Simulation summary

* Cs2Mn3PuF12 in C2/m: r2SCAN+U saturation magnetisation μ_0M_s 0.68 T, DOS spin polarization at EF 100 %
* Ni7Si2Sb in I4/mmm, #139: DFT (r2SCAN) spectral extent of optical hyperbolicity 0.00 eV, absorptive part ε2 of the interband dielectric function averaged from 800 to 2500 nm 39